r²SCAN on HSE06 geometries gives Al on Zr's site next to Ta on Zr's site in monoclinic ZrO2 (P21/c) (charge +1, spin 1/2, about C1 symmetry, nucleus: Zr with 7 O at 2.04 to 2.31 Å, 2.31 Å from the atom with the most spin) (remark: a lower, rearranged state exists; the isotropic part is numerically unsure by about 3 MHz; the isotropic part lacks core polarization; in a test radical the isotropic part was over 25% off the all-electron value) an a_iso(⁹¹Zr) of 8.76 MHz.